Calculated properties

PBEsol ΔSCF on r²SCAN+rVV10 geometries run on bare Ru(0001), Si atom (in SiH; bonded to H, and to 3 Ru of the surface) of the adsorbed product of the step SiH3(NiPr2) → SiH3* + NiPr2*, coverage 0.99 per nm² (remark: not checked against measurements; the product may have lower forms) finished: vacuum-referenced Si 2p3/2 BE shift (adsorbate-free substrate's work function added) from the gas-phase SiH3(NiPr2) value for Si with bonds to 3 H and N = -1.33 eV
PBEsol ΔSCF on r²SCAN+rVV10 geometries run on OH-terminated amorphous SiO2 (4.1 OH nm⁻²), Si atom (in a molecule with no bond to the surface; bonded to O and 3 C) of intact adsorbed SiMe3(OMe), surface concentration Γ = 0.69 nm⁻² (remark: not checked against measurements; one small patch, and a learned potential made the glass; the surface is metastable, as it has a lower form) finished: core-level Si 2p3/2 binding-energy shift (relative to Si bonded to O and 3 C in gaseous SiMe3(OMe)) = -0.25 eV
PBEsol ΔSCF on r²SCAN+rVV10 geometries run on hydroxylated α-Al2O3(0001), with 15.3 bridging OH per nm², Si atom (in Cl5Si2; bonded to 2 Cl and Si, and to 3 O of the surface) of the adsorbed product of the step O-H* + Si2Cl6 → O-Si(SiCl3)Cl2* + HCl (SiCl3 = trichlorosilyl), coverage 0.73 per nm² (remark: not checked against measurements; the product may have lower forms) finished: Si 2p3/2 XPS chemical shift referenced to the Si atom bonded to Si and 3 Cl in the free Si2Cl6 molecule = -2.89 eV
HSE06 ΔSCF on r²SCAN+rVV10 geometries run on fluorinated monoclinic HfO2(-111), with 18.3 F per nm², Si atom (bonded to N and 3 C) of intact adsorbed SiMe3(NMe2), coverage 0.76 per nm² (remark: not checked against measurements; the surface is metastable, as it has a lower form; a bond of the surface opens) finished: binding-energy shift ΔE_B of the Si 2p3/2 level from that of Si bound to N and 3 C in gaseous (CH3)3SiN(CH3)2 = 2.31 eV
r²SCAN ΔSCF on r²SCAN+rVV10 geometries run on bare non-crystalline InGaZnO4, Si atom (bonded to 4 F, and to 2 O of the surface) of intact adsorbed SiF4, surface concentration Γ = 0.86 nm⁻² (remark: not checked against measurements; one small patch, and a learned potential made the glass) finished: ΔBE(Si 2p3/2) vs. gas-phase SiF4 (reference Si bonded to 4 F) = -2.55 eV, initial-state part of BE(Si 2p3/2) − BE(2p3/2 of Si bonded to 4 F in SiF4 gas) = -0.24 eV, core-hole screening part of the Si 2p3/2 CLS relative to Si coordinated to 4 F in an isolated SiF4 molecule = -2.31 eV
r²SCAN ΔSCF on r²SCAN+rVV10 geometries run on clean (100) surface of silicon with p(2×2) ordering of buckled dimers, Si atom (bonded to 2 H and 2 I) of intact adsorbed SiH2I2, surface concentration Γ = 0.85 nm⁻² (remark: not checked against measurements; at best metastable, as a reacted form is lower; less sure, as electrons probably drifted into a level that the hole pulls down) finished: Si 2p3/2 core-level shift relative to Si bonded to 2 H and 2 I in gas-phase SiH2I2 = -1.11 eV, electronic relaxation component of the Si 2p3/2 core-electron binding energy (CEBE) shift from Si coordinated by 2 H and 2 I in gas-phase SiH2I2 = -1.98 eV